First-principles data

Heusler AlAu2Sc, compare: mixture; LDA against the same mixture relaxed again; energy in LDA above the mixture of its competing phases: 8 meV per atom
monoclinic PdCaSi in P2_1/c, compare: mixture; LDA against the same mixture relaxed again; energy in LDA above the mixture of its competing phases: 0.0 meV per atom
Y4Si3 in I-43d, compare: mixture; LDA against the same mixture relaxed again; energy in LDA above the mixture of its competing phases: 45 meV per atom
orthorhombic Ta3HfSi2 in Fmm2, compare: mixture; LDA against the same mixture relaxed again; energy in LDA above the mixture of its competing phases: 28 meV per atom